We ran PBEsol (partly with r2SCAN force constants) + T-matrix and Boltzmann transport on Be_{In} in cubic diindium trioxide (Be displaced from the C2 In site on relaxation, q = +3, without phonon-carrier scattering, 1×10²⁰ defects/cm³) (remark: the same calculation in r2SCAN missed its lab check on dopants that give free carriers; the defect's scattering is probably a little low) and found that its reduction of the lattice thermal conductivity at 300 K is 25 % and its added thermal resistivity at 300 K is 26 m K/kW.